Computed values

## gaseous PtF6, 10 Pa in 100 Pa N₂
unimolecular rate theory on ωB97M(2)//PBE0-D3(BJ) results
remark: the same calculation in ωB97M-V missed its lab check on main-group rates; spin-orbit coupling is treated only roughly
log10 of the upper limit to the total single-step unimolecular decomposition rate in s⁻¹ at 100 °C: -9.8
log10 of the upper limit to the total single-step unimolecular decomposition rate in s⁻¹ at 200 °C: -4.5
log10 of the upper limit to the total single-step unimolecular decomposition rate in s⁻¹ at 300 °C: -1.3
log10 of the upper limit to the total single-step unimolecular decomposition rate in s⁻¹ at 400 °C: 0.8
temperature at which the maximum estimate of the total one-step unimolecular dissociation rate reaches 0.01 s⁻¹: 275 °C

## amorphous InGaZnO4, In atom (neighbours O at 2.02, 2.07, 2.14, 2.18 and 2.28 Å; nearest metal Zn at 3.03 Å; 2.74 Å from the defect) at an O vacancy holding one H (charge 0; as H on metal; the missing O was bonded to 2 In and 1 Ga; nearest metals Ga at 2.1 Å, Ga at 2.3 Å, In at 2.5 Å, In at 2.7 Å and In at 3.4 Å)
HSE06 on r2SCAN geometries results
remark: not checked against measurements; a learned potential made the glass; it may ionize in a larger cell; this method's Ga and In couplings were 30 to 70% too small in two measured radicals; the isotropic part lacks core polarization; this form is never the stable one in HSE06
¹¹⁵In Fermi contact hyperfine coupling: 205 MHz
¹¹⁵In A-tensor principal value (smallest by absolute value): 200 MHz
principal value of A(¹¹⁵In) with the second-largest magnitude: 201 MHz
strongest principal hyperfine coupling to the indium-115 nucleus: 212 MHz

## InSb [F4̄3m], intrinsic-type stacking fault on the (111) plane, 3% compressive strain normal to the plane, including the work done against the constant normal stress
PBEsol on r2SCAN geometries results
electron potential energy discontinuity at the fault, positive if higher on the cation-face side: -0.001 eV

## (3NH₂ + NH₃)/AlN(0001) with one adsorbate on each top-layer Al, surface N atom (bonded to 3 H and Al; donating 3 H bonds to N; level with the surface's top heavy atom; one of 3 alike)
r2SCAN ΔSCF on r2SCAN+rVV10 geometries results
remark: its lab check passed, but had no case like this; the slab has an unscreened polarization field; the slab's own field lowers the top's lines by roughly 0.55 eV against the substrate's
N 1s relative binding energy (substrate line set to zero): 2.69 eV
ΔBE_initial(N 1s) vs. substrate peak: 1.48 eV

## diamond cubic Si [Fd-3m], As on Si's site next to interstitial N, charge +1, spin 1/2, about C1 symmetry, nucleus: Si with 4 Si at 2.33 to 2.36 Å, 3.72 Å from the atom with the most spin, the higher in isotropic coupling's size of 2 such
HSE06 results
remark: this charge is never the stable one; the isotropic part lacks core polarization
²⁹Si isotropic hyperfine coupling constant: -25.5 MHz
²⁹Si anisotropic HFCC A_aniso (A∥ = A_iso + 2A_aniso): -3.54 MHz

## 4H-SiC [P63mc], C on Si's site next to O on C's site, 4H polytype, charge +2, on the Si site with 4 C at 1.88 to 1.89 Å and the C site with 4 Si at 1.88 to 1.90 Å, atom: O with 3 Si at 1.84 Å, part of the defect
r2SCAN results
ground-state partial charge on oxygen from Bader analysis: -1.66 e

## MnP-type NiSi [Pnma], interstitial B, in the lowest form on its migration path
PBEsol results
remark: a rival form or path lies close; not checked against measurements
relaxation volume: 5.5 Å^3

## an isolated pair of neutral Cr and Kr atoms, lowest electronic state found, relative to the separate atoms
scalar-relativistic r2SCAN results
remark: not checked against measurements
pair potential V(r) at r = 2 Å: 2.643 eV
pair potential V(r) at r = 2.2 Å: 1.235 eV
pair potential V(r) at r = 2.4 Å: 0.591 eV
pair potential V(r) at r = 2.6 Å: 0.290 eV
pair potential V(r) at r = 2.8 Å: 0.143 eV
pair potential V(r) at r = 3 Å: 0.067 eV